Computed values

With r²SCAN+rVV10 (on a learned potential's structures, which DFT didn't relax again where its forces were small, with any size correction from that potential's own relaxations), we obtain for rock-salt AgCl [Fm-3m] (ion: Ag, by: vacancy, directions: 1) a migration barrier for vacancy-mediated Ag diffusion of 0.28 eV.